{"compound": "Se8Sn3W", "space_group": "P3m1", "method": "hybrid DFT (HSE06)", "remark": "doubtful: it includes the strain energy of another functional's geometry", "energy of formation [eV per atom]": -0.28}
{"compound": "C2Hf3Zr", "space_group": "C2/m", "method": "DFT (r2SCAN)", "density [g/cm³]": 10.90, "mean distance to the nearest neighbour [Å]": 2.264, "lattice constant a [Å]": 11.23, "lattice constant b [Å]": 6.584, "lattice constant c [Å]": 6.489, "β of the conventional cell [°]": 124.3}